Within r2SCAN, (111) cleavage with Sb replacing Rh atoms at the fracture plane in rhodium (Rh) (Fm-3m) (4.0 Sb per nm² or 1 per 4 primitive cells of the plane, neutral cell, cut between atomic planes 2.19 Å apart) (remark: this method missed its lab check) is found to have a change in relaxed cleavage energy per antimony atom (energy of segregation from the crystal to the cleaved surface, negative means embrittlement) of -1.53 eV and a change in relaxed work of separation ΔW_sep/W_sep,0 relative to the pure crystal of -21.6 %.